Simulation summary

Formula & Method & Remark & Static dielectric constant \\
\hline
a-SiLaO$_x$N$_y$ (Si:La = 83:17, O:N = 17:83) & r2SCAN & a learned potential made the glass & 11.4 \\